First-principles data

Calculations on Mn1 O4 V2 (#227) with HSE06+D3 (remark: D3 may have made this false) yield a computed band gap E_g of 2.43 eV.